Simulation summary

[r²SCAN+rVV10] ordered CdTe0.75Se0.25 (R3m): shear modulus G = 13.7 GPa, elastic modulus = 37.3 GPa, Poisson's ratio = 0.36, ρ_calc = 5.74 g cm⁻³, bulk modulus = 44.8 GPa, universal anisotropic index = 1.1